First-principles data

At the HSE06 hybrid DFT level, GePbS₄SeSn₄Te in Cm, monoclinic (remark: doubtful: it includes the strain energy of another functional's geometry) shows an energy of mixing from Pb2Sn4S4TeSe and Ge2Sn4S4TeSe in the Cm structure of -9.675 meV/atom.